Relaxed structures from a DFT study of these cases:
- the reaction O(surface) + 2 HCl(g) → 2 Cl(surface) + H2O(g) on a rearranged form of bare monoclinic ZrO2(001), after replacing 0.9 O per nm² by 2 Cl each
- the reaction O(surface) + Cl2(g) → 2 Cl(surface) + 1/2 O2(g) on a rearranged form of bare monoclinic ZrO2(001), after replacing 0.9 O per nm² by 2 Cl each
- the reaction O(surface) + 2 HCl(g) → 2 Cl(surface) + H2O(g) on a rearranged form of bare monoclinic ZrO2(001), after replacing 2.8 O per nm² by 2 Cl each
- the reaction O(surface) + Cl2(g) → 2 Cl(surface) + 1/2 O2(g) on a rearranged form of bare monoclinic ZrO2(001), after replacing 2.8 O per nm² by 2 Cl each
- the removal of one surface atom as ZrCl4(g) on a rearranged form of bare monoclinic ZrO2(001), after replacing 2.8 O per nm² by 2 Cl each
- the reaction O(surface) + 2 HCl(g) → 2 Cl(surface) + H2O(g) on a rearranged form of bare monoclinic ZrO2(001), after replacing 5.6 O per nm² by 2 Cl each
- the reaction O(surface) + Cl2(g) → 2 Cl(surface) + 1/2 O2(g) on a rearranged form of bare monoclinic ZrO2(001), after replacing 5.6 O per nm² by 2 Cl each
- the removal of one surface atom as ZrCl4(g) on a rearranged form of bare monoclinic ZrO2(001), after replacing 5.6 O per nm² by 2 Cl each

They can include metastable forms and reference structures, such as a clean host or a free molecule. Learned potentials proposed many of the starting structures, and made any amorphous part.

The surface at one coverage (Cl2O63Zr32), relaxed in r2SCAN+rVV10 with the first 24 atoms held:
97
Lattice="10.2553 0 0 0 10.4642 0 0 0 29" pbc="T T F"
O 4.068 3.734 2
O 9.196 3.734 2
O 4.068 8.966 2
O 9.196 8.966 2
O 1.314 1.067 2.239
O 6.441 1.067 2.239
O 1.314 6.299 2.239
O 6.441 6.299 2.239
Zr 2.827 5.001 2.896
Zr 7.954 5.001 2.896
Zr 2.827 10.233 2.896
Zr 7.954 10.233 2.896
Zr 0.121 2.426 3.085
Zr 5.249 2.426 3.085
Zr 0.121 7.658 3.085
Zr 5.249 7.658 3.085
O 1.55 3.726 3.686
O 6.678 3.726 3.686
O 1.55 8.959 3.686
O 6.678 8.959 3.686
O 3.697 1.302 3.989
O 8.825 1.302 3.989
O 3.697 6.534 3.989
O 8.825 6.534 3.989
O 3.957 3.991 4.604
O 9.079 3.982 4.606
O 3.958 9.22 4.605
O 9.089 9.222 4.573
O 0.931 1.578 4.977
O 6.06 1.571 4.984
O 0.937 6.802 4.954
O 6.063 6.799 4.958
Zr 2.5 2.827 5.496
Zr 7.621 2.834 5.513
Zr 2.508 8.047 5.497
Zr 7.641 8.046 5.476
Zr 4.813 0.22 5.828
Zr 9.939 0.219 5.807
Zr 4.811 5.466 5.809
Zr 9.954 5.452 5.802
O 1.238 9.4 6.333
O 1.233 4.155 6.353
O 6.347 4.169 6.362
O 6.34 9.364 6.367
O 3.261 1.316 6.744
O 3.275 6.528 6.707
O 8.407 6.524 6.701
O 8.373 1.297 6.762
O 8.776 9.107 7.112
O 3.606 3.876 7.22
O 8.721 3.855 7.229
O 3.648 9.124 7.211
O 0.573 6.287 7.603
O 5.698 6.331 7.645
O 0.484 1.014 7.679
O 5.63 1.04 7.688
Zr 2.086 5.005 8.141
Zr 7.23 5.006 8.145
Zr 2.095 10.212 8.146
Zr 7.255 10.205 8.122
Zr 9.62 7.71 8.428
Zr 9.47 2.347 8.537
Zr 4.359 2.398 8.492
Zr 4.538 7.735 8.501
O 0.683 3.758 9.023
O 0.96 8.83 9.013
O 5.806 3.794 9.054
O 6.028 8.97 9.129
O 8.152 6.519 9.317
O 3.013 6.56 9.322
O 2.795 1.305 9.383
O 7.861 1.263 9.44
O 8.546 9.153 9.687
O 8.243 3.945 9.89
O 3.112 3.953 9.892
O 3.267 9.227 9.891
O 0.342 6.748 10.281
O 0.013 1.557 10.361
O 5.192 1.556 10.415
O 5.398 6.86 10.386
Zr 1.468 2.862 10.849
Zr 1.99 7.783 10.786
Zr 7.164 7.9 10.809
Zr 6.677 2.891 10.883
Zr 4.211 5.362 10.97
Zr 9.324 5.373 10.97
Zr 3.736 0.433 11.135
Zr 8.707 0.29 11.191
O 0.393 4.166 11.835
O 5.547 4.186 11.845
O 2.837 6.396 11.917
O 8.093 6.51 11.943
O 7.358 9.487 11.931
O 2.622 1.715 12.024
O 7.856 1.837 12.051
Cl 0.554 9.447 12.211
Cl 4.065 9.157 12.813

The surface at one coverage (Cl6O61Zr32), relaxed in r2SCAN+rVV10 with the first 24 atoms held:
99
Lattice="10.2553 0 0 0 10.4642 0 0 0 29" pbc="T T F"
O 4.068 3.734 2
O 9.196 3.734 2
O 4.068 8.966 2
O 9.196 8.966 2
O 1.314 1.067 2.239
O 6.441 1.067 2.239
O 1.314 6.299 2.239
O 6.441 6.299 2.239
Zr 2.827 5.001 2.896
Zr 7.954 5.001 2.896
Zr 2.827 10.233 2.896
Zr 7.954 10.233 2.896
Zr 0.121 2.426 3.085
Zr 5.249 2.426 3.085
Zr 0.121 7.658 3.085
Zr 5.249 7.658 3.085
O 1.55 3.726 3.686
O 6.678 3.726 3.686
O 1.55 8.959 3.686
O 6.678 8.959 3.686
O 3.697 1.302 3.989
O 8.825 1.302 3.989
O 3.697 6.534 3.989
O 8.825 6.534 3.989
O 3.964 3.983 4.592
O 9.089 3.991 4.564
O 3.972 9.228 4.579
O 9.092 9.23 4.598
O 0.911 1.6 5
O 6.045 1.589 4.993
O 0.91 6.836 5
O 6.057 6.808 4.984
Zr 2.512 2.824 5.491
Zr 7.64 2.827 5.482
Zr 2.513 8.059 5.472
Zr 7.648 8.056 5.492
Zr 4.818 0.214 5.818
Zr 9.945 0.223 5.841
Zr 4.823 5.44 5.822
Zr 9.934 5.432 5.803
O 1.271 4.207 6.294
O 6.403 9.448 6.289
O 1.289 9.464 6.284
O 6.358 4.134 6.358
O 3.233 6.523 6.73
O 8.376 6.503 6.734
O 3.252 1.298 6.77
O 8.35 1.296 6.784
O 8.789 3.863 7.112
O 3.619 3.855 7.192
O 3.656 9.098 7.15
O 8.788 9.056 7.193
O 0.472 0.976 7.721
O 5.62 1 7.738
O 0.457 6.175 7.721
O 5.596 6.227 7.66
Zr 2.087 4.991 8.108
Zr 7.287 5.016 8.118
Zr 7.263 10.188 8.13
Zr 2.114 10.253 8.092
Zr 4.384 7.624 8.435
Zr 4.42 2.43 8.515
Zr 9.365 2.397 8.529
Zr 9.504 7.569 8.549
O 0.809 3.584 8.936
O 6.059 8.737 8.878
O 0.948 8.775 8.882
O 5.765 3.903 9.062
O 7.834 6.621 9.318
O 2.843 6.547 9.362
O 8.002 1.112 9.474
O 2.903 1.287 9.477
O 8.191 3.807 9.63
O 3.136 3.992 9.841
O 8.441 9.101 9.802
O 3.332 9.23 9.767
O 0.021 1.587 10.384
O 5.303 1.768 10.403
O 0.059 6.947 10.546
O 5.141 6.907 10.479
Zr 1.63 2.7 10.618
Zr 6.885 7.934 10.701
Zr 1.718 8.197 10.764
Zr 6.601 3.268 10.855
Zr 4.286 0.104 11.028
Zr 9.111 0.077 11.078
Zr 3.832 5.508 11.052
O 5.936 9.649 11.281
O 0.575 9.656 11.433
O 5.221 4.327 11.791
O 0.826 3.948 11.916
O 2.21 6.402 11.934
Cl 7.868 5.521 12.18
Zr 0.23 5.743 12.192
Cl 3.065 1.812 12.579
Cl 7.903 1.809 12.6
Cl 8.251 8.732 12.784
Cl 3.282 9.011 12.776
Cl 0.227 6.368 14.472

The surface at one coverage (Cl12O58Zr32), relaxed in r2SCAN+rVV10 with the first 24 atoms held:
102
Lattice="10.2553 0 0 0 10.4642 0 0 0 29" pbc="T T F"
O 4.068 3.734 2
O 9.196 3.734 2
O 4.068 8.966 2
O 9.196 8.966 2
O 1.314 1.067 2.239
O 6.441 1.067 2.239
O 1.314 6.299 2.239
O 6.441 6.299 2.239
Zr 2.827 5.001 2.896
Zr 7.954 5.001 2.896
Zr 2.827 10.233 2.896
Zr 7.954 10.233 2.896
Zr 0.121 2.426 3.085
Zr 5.249 2.426 3.085
Zr 0.121 7.658 3.085
Zr 5.249 7.658 3.085
O 1.55 3.726 3.686
O 6.678 3.726 3.686
O 1.55 8.959 3.686
O 6.678 8.959 3.686
O 3.697 1.302 3.989
O 8.825 1.302 3.989
O 3.697 6.534 3.989
O 8.825 6.534 3.989
O 3.945 3.971 4.587
O 9.09 3.992 4.565
O 3.971 9.225 4.586
O 9.101 9.218 4.581
O 6.074 1.558 4.948
O 6.069 6.783 4.945
O 0.939 1.552 4.996
O 0.956 6.776 4.953
Zr 2.508 2.81 5.518
Zr 7.638 2.808 5.455
Zr 7.637 8.049 5.481
Zr 2.517 8.059 5.479
Zr 4.851 0.221 5.841
Zr 9.966 0.177 5.824
Zr 4.795 5.435 5.788
Zr 9.953 5.453 5.817
O 6.43 9.432 6.322
O 6.3 4.075 6.385
O 1.236 9.37 6.377
O 1.137 4.038 6.459
O 8.446 1.306 6.726
O 3.275 6.541 6.734
O 8.369 6.504 6.729
O 3.27 1.296 6.768
O 8.732 3.878 7.076
O 3.654 9.113 7.129
O 3.574 3.861 7.187
O 8.834 9.105 7.153
O 5.692 6.282 7.525
O 0.554 6.297 7.617
O 5.709 1.079 7.66
O 0.564 1.049 7.792
Zr 7.212 5.039 8.043
Zr 1.994 4.891 8.226
Zr 2.15 10.195 8.17
Zr 7.33 10.226 8.158
Zr 9.502 2.475 8.378
Zr 4.4 7.606 8.383
Zr 4.335 2.343 8.553
Zr 9.592 7.692 8.552
O 5.955 8.9 8.886
O 0.913 8.902 9.186
O 5.719 3.912 9.332
O 0.426 3.967 9.271
O 3.092 0.998 9.423
O 8.076 1.371 9.365
O 2.962 6.379 9.432
O 8.197 6.377 9.39
O 8.18 3.872 9.506
O 3.119 3.797 9.703
O 3.402 8.913 9.712
O 8.342 9.035 9.688
O 5.47 6.627 10.073
O 5.375 1.503 10.325
O 0.325 6.674 10.311
Zr 4.332 5.075 10.591
Zr 6.881 8.016 10.618
Zr 7.019 2.617 10.693
Zr 9.428 5.047 10.699
Zr 1.872 7.929 10.79
Zr 4.237 10.387 11.014
Cl 0.484 1.292 11.525
O 5.688 9.204 11.585
O 8.535 3.506 11.877
O 2.518 9.593 11.904
Cl 5.516 3.965 12.449
Cl 3.344 6.544 12.438
Cl 7.883 6.482 12.37
Cl 7.416 1.046 12.653
Cl 0.696 4.635 12.685
Cl 0.281 8.319 12.796
Cl 3.965 1.15 13.201
Zr 9.431 2.558 13.419
Zr 1.659 10.398 13.554
Cl 9.582 0.22 14.626
Cl 1.477 2.328 14.606
Cl 8.336 3.649 15.163
Cl 2.574 9.21 15.335
